Calculated properties

| Formula | Space group | Case | Method | Remark | Highest zone-center phonon frequency [cm-1] |
|---|---|---|---|---|---|
| LiLa2AuO2Se2 | P-4m2 | +1.6% biaxial strain in the (001) plane | PBEsol | without LO-TO splitting | 421 |